Calculated properties

## F6MnNaRb2, (100)-oriented film, about 12 Å thick, with chlorine in place of the outermost fluorine
hybrid DFT (HSE06) results
theoretical band gap Eg: 2.20 eV

## AgCaGa4(001) surface (No. 12), slab thickness = 15.5 Å
hybrid DFT (HSE06) results
theoretical band gap Eg: 0.00 eV

## Ag3Ga2Zn3 (No. 12)
r2SCAN+SOC results
theoretical band gap Eg: 0.00 eV

## AsBe2PSr(100) surface (No. 107), slab thickness = 3.7 Å
DFT (LDA) results
remark: doubtful: the cells may differ in a second way, such as a distortion that only some of them made, so their differences needn't come from the stated change
theoretical band gap Eg: 1.39 eV